Q: What does rev-vdW-DF2//r²SCAN+rVV10 give for the etch step (*O)2Si(CH3)2 + H2O(g) → (*O)2Si(CH3)(OH) + CH4(g) (H2O replacing CH3) on amorphous SiO2 with 4.1 × 10¹⁴ Si-CH3 groups/cm² (at the Si atom initially bonded to two O (1.64, 1.65 Å) and two C (1.84, 1.85 Å), 1.85 Å bond cleaved, 1.45 nm² surface cell) (remark: not checked against measurements; a better way to the gas may need less; may include the release of crowding strain; one patch of a glass that a learned potential made; one site of one small amorphous model)?
A: The desorption energy E_des of the volatile product is 0.26 eV.